We ran r2SCAN meta-GGA on holmium molybdenum silicide (Ho$_2$Mo$_3$Si$_4$) in P2$_1$/c and found that its elastic constant (C46) is 3.1 GPa.
We ran r2SCAN meta-GGA on Y2PtGa in P4/mmm and found that its states at the Fermi level is 0.42 per eV per atom.
When RbLi2Ga2B3O9 in P2/c is calculated with r²SCAN shifted to the HSE06 gap, the refractive index at long wavelengths is 1.61, the electronic permittivity is 2.58, the refractive index at 589 nm is 1.62, the birefringence at long wavelengths is 0.070, the birefringence at 589 nm is 0.072 and the Abbe number is 68.
We ran r²SCAN+rVV10 shifted to the HSE06 gap on GaBa$_2$GeP in P2$_1$/m and found that its refractive index at 589 nm (along b) is 2.75, its refractive index at 589 nm (at 32° from c) is 3.25 and its refractive index at 589 nm (at 49° from a) is 3.43.
When Li$_2$MoP$_2$O$_8$ in Cc is calculated with HSE06 hybrid DFT, the calculated least direct gap is 1.90 eV.
We ran r²SCAN shifted to the HSE06 gap on rubidium thallium mercury fluoride (RbTlHg$_2$F$_8$) in P2/m and found that its refractive index at long wavelengths is 1.65, its electronic permittivity is 2.71, its refractive index at 589 nm is 1.67, its birefringence at long wavelengths is 0.097, its birefringence at 589 nm is 0.101 and its Abbe number is 34.
We ran r2SCAN meta-GGA on IrAg$_2$Ga$_8$ intermetallic in C2/m and found that its width of hyperbolic range is 0.00 eV and its mean interband ε2 from 800 to 2500 nm is 45.
When NbBS in P$\bar{3}$m1 is calculated with HSE06 hybrid DFT, the calculated band gap is 0.0 eV.